Task: estimate the LAK on r2SCAN geometries result for an O atom (bonded to 2 In and 2 Zn; 3.02 Å from the defect) at an O vacancy (charge +2; the missing O was bonded to 1 Ga and 2 Zn; nearest metals Zn at 2.1 Å, Zn at 3.1 Å, Zn at 3.3 Å, Zn at 3.4 Å and In at 3.4 Å) in a-InGaZnO₄ (low density, 5.24 g/cc) (remark: such values missed their lab check; a learned potential made the glass; includes a lasting rearrangement of the glass; the sign means little, as η is near 1).
Answer: nuclear quadrupole coupling constant C_Q of ¹⁷O 2.38 MHz

Task: estimate the LAK on r2SCAN geometries result for an O atom (bonded to 2 Ga and 1 Zn; 2.86 Å from the defect) at interstitial H (charge +1; as a hydroxyl; nearest metals Ga at 2.5 Å, In at 2.6 Å, Zn at 2.7 Å, Ga at 2.9 Å and Ga at 3.3 Å) in amorphous In-Ga-Zn oxide (In:Ga:Zn = 1:3:2) (remark: such values missed their lab check; a learned potential made the glass).
Answer: nuclear quadrupole coupling constant C_Q of ¹⁷O 5.53 MHz